DFT results

[HSE] monoclinic HfO2 (space group P21/c), Y_{Hf}-Ti_{Hf} associate, charge 0, spin 1/2, about C1 symmetry, nucleus: Hf with 7 O at 2.01 to 2.28 Å, 2.16 Å from the atom with the most spin (remark: a lower, rearranged state exists; the isotropic part lacks core polarization): isotropic ¹⁷⁷Hf hyperfine coupling a = -13.2 MHz, axial ¹⁷⁷Hf hyperfine coupling b (A∥ = a + 2b) = 0.58 MHz
[B2GP-PLYP-D3(BJ)//ωB97X-D3(BJ)] gas-phase dissociation NbCl4(OiPr) → NbCl4 + OiPr (remark: not checked against measurements): bond dissociation energy at 0 K = 3.66 eV